* ordered Hg0.5Zn0.5Te0.25Se0.75 (C2): strained cells' stresses (r2SCAN+rVV10) longitudinal elastic modulus (AMSET input) 82 GPa
* Bi3AlS6 (Cmc21): strained cells' stresses (r2SCAN+rVV10) longitudinal elastic modulus (AMSET input) 88 GPa
* Ag2MgSiS4 (I-42m): strained cells' stresses (r2SCAN) longitudinal elastic modulus (AMSET input) 88 GPa
* cadmium metastannate (CdSnO3) (Pnma): strained cells' stresses (r2SCAN) longitudinal elastic modulus (AMSET input) 296 GPa
* Ga4GeAs2Te (I-42m): strained cells' stresses (r2SCAN+rVV10) longitudinal elastic modulus (AMSET input) 118 GPa
* chalcopyrite BeGeAs2: strained cells' stresses (r2SCAN+rVV10) longitudinal elastic modulus (AMSET input) 157 GPa
* Ba3TaP3O (Pnma): strained cells' stresses (r2SCAN+rVV10) longitudinal elastic modulus (AMSET input) 70 GPa
* Na3CuTe2 (Pnma), temperature: 600, bands: hse06, carriers: electrons, doping: 19: strained cells' stresses (r2SCAN+rVV10) longitudinal elastic modulus (AMSET input) 39 GPa